Simulation summary

When Al3RhZr2 (R-3m) is calculated with r²SCAN, the unscreened plasma frequency is 3.59 eV, the Fermi velocity vF (rms) is 3.49 ×10⁵ m/s, the product of resistivity and mean free path is 14.6 ×10⁻¹⁶ Ω m², the lowest Drude plasma frequency is 3.19 eV, the maximum plasma energy ħω_p is 4.28 eV and the product of bulk resistivity and mean free path (ρ0λ) along the optimal axis is 10.7 ×10⁻¹⁶ Ω m².

We ran r²SCAN on CaCu3P4O14 (P2_1/c) and found that its volume per atom is 11.2 Å³/atom.

We ran r²SCAN on Mg3Ag4Ga (I4/mmm) and found that its density of electronic states at εF is 0.20 per eV per atom.

When In2ScBa (P4/mmm) is calculated with r²SCAN, the avg. Bader vol. (Ba) is 29.4 Å3, the avg. Bader vol. (Sc) is 14.3 Å3 and the avg. Bader vol. (In) is 36.8 Å3.

We ran r²SCAN+rVV10 on C13H7Cl3O3 (P-1) and found that its splitting of the top two valence bands is 0.01 eV.

When CaKHF2 (P4/mmm) is calculated with HSE, the computed E_gap is 5.66 eV.

We ran r²SCAN+rVV10 on La6SiP2Se3 (C2/m) and found that its optical absorption per unit volume of a small spherical particle in water between 400 and 700 nm is 11 μm²/μm³ and its optical absorption per unit volume of a small spherical particle in water between 700 and 1350 nm is 14 μm²/μm³.

We ran r²SCAN on LiSr2PtO6 (P21/c) and found that its avg. Bader vol. (Li) is 2.8 Å3, its avg. Bader vol. (Sr) is 15.8 Å3, its avg. Bader vol. (Pt) is 10.3 Å3 and its avg. Bader vol. (O) is 12.9 Å3.